DFT results

Bi₂Cl₉Cs₃ (space group R3m), sulfur dopant on a chlorine site (S_Cl); r2SCAN+rVV10, against HSE06's band edges; dopant's acceptor level above the valence-band top: 1.75 eV; defect's deepest level, from the nearer band edge: 1.75 eV